Calculated properties

Crystal  Space group  Case  Method  Al displacement from the ideal lattice site [Å]
monoclinic HfO2  P2_1/c, No. 14  aluminum dopant on a hafnium site (AlHf), in the q = +1 charge state  r²SCAN  0.46